Calculated properties

crystal	case	functional	result
the second transition state in the aqueous cleavage of the Si-Si bond of Si(SiH3)(OH)F-SiH3 (a cluster model of silicon) by HF	3 further explicit waters, etchant at 1 mol/L, associative path; at this point: Si-Si breaks	B3LYP-D4/C-PCM	distance between the central Si and the leaving Si 3.235 Å; magnitude of the imaginary frequency ν‡ 42 cm⁻¹
gaseous V(O)H2	name: dihydridooxovanadium	ωB97X-D3(BJ)	ω_1 (harmonic, 6 modes in ascending order) 495 cm⁻¹; ω_2 (harmonic, 6 modes in ascending order) 519 cm⁻¹; ω_3 (harmonic, 6 modes in ascending order) 625 cm⁻¹; ω_4 (harmonic, 6 modes in ascending order) 1167 cm⁻¹; ω_5 (harmonic, 6 modes in ascending order) 1793 cm⁻¹; ω_6 (harmonic, 6 modes in ascending order) 1848 cm⁻¹